potassium thallium sulfide (KTlS) in P3m1 by r2SCAN -> hole mass (harmonic mean over directions) 1.138 m_e
BaScGeF in P4/nmm by r2SCAN (remark: doubtful) -> hole mass (harmonic mean over directions) 4.923 m_e
Bi2Zn3Sr3AsH3 in R3 by LDA -> hole mass (harmonic mean over directions) 0.226 m_e, shear modulus (Hill average) 36.80 GPa, Young's modulus (Hill average) 90.49 GPa, highest zone-centre vibration of the computed cell 1261 cm⁻¹, Poisson's ratio (Hill average) 0.230, longitudinal speed of sound in a polycrystal 3.951 km/s
Mg4GeSe4S in Cm by TASK -> hole mass (harmonic mean over directions) 0.198 m_e
ordered BeS0.2Te0.8 in R3m by PBEsol+U -> hole mass (harmonic mean over directions) 0.310 m_e
Ag3AuO2 in R-3m by r2SCAN -> hole mass (harmonic mean over directions) 0.484 m_e
Ag2HgCl2Br2 in C2 by GFN1-xTB (tight binding) (remark: doubtful: it relaxed to a cell whose proportions differ from the given one's by over 8%) -> hole mass (harmonic mean over directions) 3.052 m_e, shear modulus (Hill average) 3.85 GPa, Young's modulus (Hill average) 10.03 GPa, Poisson's ratio (Hill average) 0.300, longitudinal speed of sound in a polycrystal 1.687 km/s
Co2AsPO8 in P-1 by LDA (remark: doubtful) -> hole mass (harmonic mean over directions) 3.991 m_e
rubidium thallium selenide (RbTlSe) in R3m by r2SCAN+D3(BJ)-ATM -> hole mass (harmonic mean over directions) 0.900 m_e
K2Li2PtO4 in C2/m by mBJ (remark: doubtful) -> hole mass (harmonic mean over directions) 3.464 m_e
SnLi2GeSe4 in Cm by mBJ (remark: doubtful) -> hole mass (harmonic mean over directions) 0.660 m_e
AlAgGeS4 in I-4 by HSE06 -> hole mass (harmonic mean over directions) 1.166 m_e
barium tantalum niobium oxide (BaTaNbO6) in Cm by AM05 (remark: doubtful) -> hole mass (harmonic mean over directions) 1.340 m_e
Pb6SSeTe4 in P3m1 by r2SCAN+rVV10 -> hole mass (harmonic mean over directions) 0.136 m_e, shear modulus (Hill average) 28.14 GPa, Young's modulus (Hill average) 70.72 GPa, elastic constant C11 84.28 GPa, elastic constant C12 24.31 GPa
Cd2Mg4TeSe5 in P1 by r2SCAN -> hole mass (harmonic mean over directions) 0.592 m_e, highest zone-centre vibration of the computed cell 290.1 cm⁻¹, energy of mixing from Mg2CdTe3 and Mg2CdSe3 in the Cmc21 structure 9.279 meV/atom
CsKLa2O4 in P-6m2 by r2SCAN (remark: doubtful) -> hole mass (harmonic mean over directions) 1.780 m_e
MgPbSSe in R3m by r2SCAN -> hole mass (harmonic mean over directions) 0.319 m_e
CsScTe2 in R-3m by r2SCAN -> hole mass (harmonic mean over directions) 0.326 m_e
vanadium indium oxide (VInO3) in R-3 by r2SCAN -> hole mass (harmonic mean over directions) 4.407 m_e, largest spin moment on one atom 1.641 μB
Mg2Sr3BaSb2As2 in Cm by HISS -> hole mass (harmonic mean over directions) 0.452 m_e, shear modulus (Hill average) 23.98 GPa, Young's modulus (Hill average) 59.56 GPa, highest zone-centre vibration of the computed cell 258.9 cm⁻¹, energy of mixing from BaSr3Mg2Sb4 and BaSr3Mg2As4 in the Cm structure -2.597 meV/atom, Poisson's ratio (Hill average) 0.242
ordered Hg0.2Zn0.8S in I-4m2 by PBEsol -> hole mass (harmonic mean over directions) 0.329 m_e, shear modulus (Hill average) 29.36 GPa, Young's modulus (Hill average) 77.88 GPa, elastic constant C11 121.5 GPa, elastic constant C12 38.14 GPa
lithium calcium aluminum oxide (LiCa2AlO4) in I-42m by AM05 -> hole mass (harmonic mean over directions) 5.632 m_e
silver zinc titanium sulfide (Ag2ZnTiS4) in I-4 by PBEsol -> hole mass (harmonic mean over directions) 0.961 m_e, shear modulus (Hill average) 14.02 GPa, Young's modulus (Hill average) 39.48 GPa, elastic constant C11 86.93 GPa, elastic constant C12 65.91 GPa
MgSrNI in P-3m1 by PBEsol (remark: doubtful) -> hole mass (harmonic mean over directions) 2.829 m_e